DFT-r2SCAN run on 4H-CSi, chlorine dopant on a carbon site paired with a missing carbon atom, hexagonal–hexagonal C site pair, spin magnetic moment per defect of 1 μB at charge 0 and 0 μB at charge -1 (remark: such values missed their lab check) finished: luminescence band width at 0 K for capture of a hole by the defect with charge -1 = 0.47 eV